DFT results

* OH-terminated m-HfO2(-111) (terminal OH: 2.3 nm⁻², bridging OH: 2.3 nm⁻²), surface Hf atom (bonded to 6 O, and to O of the adsorbate; 1.5 Å below the adsorbate-free surface's top heavy atom) beside the adsorbed product of the step O-H* + O-MoO2Cl* → (O)2MoO2* + HCl (earlier: MoO2Cl2 binds at O-H and loses Cl as HCl), coverage 0.76 × 10¹⁴ cm⁻²: PBEsol ΔSCF on r2SCAN+rVV10 geometries (remark: its lab check passed, but had no case like this; its calibration, in a metal, may not carry over; the product may have lower forms; less sure for a transition metal in a compound) E_B(Hf 4f7/2) (adsorbate-free surface E_vac = 0, calibrated to one experimental line) 21.05 eV